compound  space group  method  result  measured
PrMg12  I4/mmm, No. 139  r²SCAN  density of states at the Fermi energy 0.36 per eV per atom  -
K3HPo  Pm-3m, No. 221  r²SCAN with spin–orbit coupling  spin splitting of the valence band 0.00 meV; k-linear spin-splitting coefficient of the valence band 0.00 eV Å; magnitude of the conduction-band spin splitting 0.00 meV; conduction-band spin-splitting coefficient α 0.00 eV Å  -
Rh4SbAs3  Pm, No. 6  r²SCAN  average volume per atom 16.4 Å^3/atom  -
Ca2Bi2O5  P21/c, No. 14  r²SCAN  B0 60 GPa  -
AgMn(SO4)2  C2/m, No. 12  r²SCAN+U  average volume per atom 12.5 Å^3/atom  -
LaBiO3  Pnma, No. 62  r²SCAN shifted to the HSE06 gap with spin–orbit coupling  direct absorption onset at α = 1 μm⁻¹ 3.84 eV; calculated energy difference ΔE (absorption onset minus band gap) 0.35 eV; direct absorption onset at α = 10 μm⁻¹ 4.03 eV; direct contribution to the absorption coefficient at 589 nm 0.00 per μm; η_max of an ideal 0.5 μm thick solar cell (direct transitions only) 0.4 %  -
ZrAsO4  Cm  r²SCAN shifted to the HSE06 gap  long-wavelength refractive index 1.88; electronic contribution to the dielectric constant 3.52; refractive index n (λ = 589 nm) 1.91; optical anisotropy Δn in the long-wavelength limit 0.145; Δn(589 nm) 0.159; Abbe number 35  -
SrHgSnS4  Ama2  r²SCAN+rVV10  energy above the convex hull 18 meV atom⁻¹; crystal binding energy relative to isolated atoms 3.64 eV/atom; volumetric mass density 4.92 g/cc; spin-orbit-corrected formation energy per atom -1.008 eV/atom  SrHgSnS4 (orthorhombic): density = 4.966 g/cm³ (calculated from X-ray cell)
NaPtF6  R-3, No. 148  r²SCAN  average volume per atom 14.2 Å^3/atom  -
KGa  Pnma, No. 62  r²SCAN  Vzz at the K nucleus -1.90 ×10²¹ V/m²; η of the EFG at K 0.49; absolute value of the nuclear quadrupole coupling constant of potassium 2.77 MHz; position of the highest-frequency peak in the potassium NQR spectrum 1.44 MHz; Vzz at the Ga nucleus -11.4 ×10²¹ V/m²; η of the EFG at Ga 0.13  -
Nb2V3Fe  R-3m  r²SCAN  average volume per atom 14.6 Å^3/atom  -
Ti2Pt2GaSb  I-42d, No. 122  r²SCAN with spin–orbit coupling  spin splitting of the valence band 0.00 meV; magnitude of the conduction-band spin splitting 0.00 meV  -
ZrNiRhZn  I-4m2, No. 119  r²SCAN  ε2 at 3 eV excluding the intraband (Drude) term 17; ε2 at 5 eV excluding the intraband (Drude) term 12  -
GdAu2Si2  I4/mmm, No. 139  r²SCAN  perceptual lightness L* 77; a* -1; CIELAB b* 2; C* 2  -
CsKGeTeS2  C2/m, No. 12  r²SCAN+rVV10  density of states effective mass for electrons 1.1 m_0; effective DOS Nc (T = 300 K) 2.9e+19 cm^-3; energy separation to the next conduction band 0.57 eV; effective mass of a hole (m*h) 1.5 m_0; hole DOS mass mdh 1.4 m_0; effective density of states in the valence band at 300 K 4.4e+19 cm^-3  -
Fe3O2(PO4)2  P21/c, No. 14  r²SCAN+U  separation of the two highest valence bands in the VBM spin channel 0.02 eV  -
SrSn2Se3  Immm, No. 71  r²SCAN+rVV10  heat of formation -1.06 eV/atom  -
Ag2CrTe4  Imma, No. 74  r²SCAN+rVV10  5p orbital population per Te atom (occupied states) 4.4; EF-referenced center of mass of the occupied Te 5p partial DOS -2.79 eV  -
AuSe6Cl2  P-1, No. 2  HSE06  maximum absolute site-projected moment within Au spheres 0.36 μB; maximum absolute site-projected moment within Cl spheres 0.11 μB  -
TiIr5Ga4  P4/mmm, No. 123  r²SCAN  Ir–Ga nearest-neighbor distance 2.62 Å; Ti–Ir nearest-neighbor distance 2.64 Å  -
CaMg2In2  I4/mmm  r²SCAN  shortest In–In distance 2.78 Å; Mg–In nearest-neighbor distance 2.92 Å; Ca–In nearest-neighbor distance 3.49 Å  -
AcP5  P21/m, No. 11  r²SCAN  hole effective mass at 10 degrees from the crystallographic a direction 0.45 m_0; hole effective mass along the b axis 0.57 m_0; valence-band hole effective mass at an angle of 10° to the reciprocal axis c* 4.8 m_0  -
Ca2PdZn5  Cmcm, No. 63  r²SCAN  Vzz at the Pd nucleus 7.52 ×10²¹ V/m²; η of the EFG at Pd 0.45; absolute value of the nuclear quadrupole coupling constant of palladium 120 MHz; position of the highest-frequency peak in the palladium NQR spectrum 34.7 MHz  -
La2CrN4  Pnma  r²SCAN  5d orbital population per La atom (occupied states) 1.3; band center ε_5d − E_VBM of occupied La states -2.48 eV; 4f orbital population per La atom (occupied states) 0.2; band center ε_4f − E_VBM of occupied La states -1.48 eV; 3d orbital population per Cr atom (occupied states) 4.1; band center ε_3d − E_VBM of occupied Cr states -3.44 eV  -